1. pristine α-Al₂O₃(0001), Al atom (bonded to C and 2 Cl, and to 3 O of the surface) of intact adsorbed AlMeCl2, adsorbate coverage of 0.73 per nm²: r2SCAN ΔSCF on r2SCAN+rVV10 geometries (remark: its lab check passed, but had no case like this) aluminum 2p3/2 core-electron binding energy shift (ΔCEBE) from the same level in the substrate 1.65 eV, Al 2p3/2 initial-state shift vs. the substrate line 1.69 eV, final-state contribution to the Al 2p3/2 core-level shift relative to the substrate peak -0.04 eV